pristine monoclinic HfO₂(001), surface Hf atom (bonded to 4 O, and to O of the adsorbate; 0.8 Å below the adsorbate-free surface's top heavy atom) beside intact adsorbed CO, coverage 0.95 per nm²
functional: PBEsol ΔSCF on r²SCAN+rVV10 geometries
remark: its lab check passed, but had no case like this; the surface is metastable, as it has a lower form; its calibration, in a metal, may not carry over; a bond of the surface opens; less sure for a transition metal in a compound
binding energy Eb of the hafnium 4f7/2 level with respect to the vacuum level of the surface without adsorbates (calibrated to one measured line): 21.87 eV